Calculated properties

- Ca$_2$GeS$_4$ (001) in Fddd, 11.3 Å thick layer: r²SCAN+D3(BJ) surface energy 0.6 J/m2
- Y8GeSe3S3 in R-3m, neutral C interstitial, 30-atom cell, from the pure elements: PET-OMat-S (machine-learned potential) formation energy -1.1 eV
- Rh$_3$ZrY$_2$ in P$\bar{3}$m1: r²SCAN+SOC (remark: doubtful: it includes the strain energy of another functional's geometry) formation energy -0.9 eV/atom
- AcHO$_2$ (100) in P2$_1$, 4.2 Å thick layer: r2SCAN ionization potential 4.7 eV
- V2CuAl in P4/mmm, neutral Al-on-Cu antisite, 32-atom cell: vdW-DF2 density of states within about 0.4 eV of the Fermi level 0.793 states/eV per atom
- InZn$_2$AgS$_4$ in I$\bar{4}$2m, Sb on the Zn site (SbZn), 1 out of 10: PBEsol calculated widest gap near the Fermi level 1.107 eV, calculated gap between filled and empty levels 0.000 eV [measured: undoped Ag0.5In0.5ZnS2 (alloy): optical gap = 1.95 eV (solid solution of ZnS and AgInS2)]
- Cu$_3$RhMg$_4$ in P4/mmm, neutral H interstitial (H$_\text{i}$), periodic cell with 32 atoms: HSE06 density of states within about 0.4 eV of the Fermi level 0.314 states/eV per atom
- ordered chalcopyrite zinc tin diphosphide, Nb on the Sn site (NbSn), 1 out of 8: WC net spin moment of the cell 0.980 μB, largest spin moment on one atom 0.666 μB